r2SCAN predicts that P substituting on the Al site at the (211) twin interface in the θ phase CuAl2 (replacing aluminum 3.0 Å from the grain-boundary plane, one solute atom for every 0.74 nm²) (remark: not checked against measurements) has a segregation energy relative to a substitutional site in bulk CuAl2 (negative = favorable segregation) of 0.03 eV.